First-principles data

[r2SCAN] Cr3Mo2WB6 (C2): mean distance from the Cr site to its 7 nearest neighbours = 2.259 Å